Crystal; Space group; Method; Remark; Result
Mo2Ti2V; R-3m, no. 166; HISS; -; bulk modulus 196 GPa
Co7Ge; Fm-3m, no. 225; HSE06; without LO-TO splitting; highest zone-center phonon frequency 308 cm⁻¹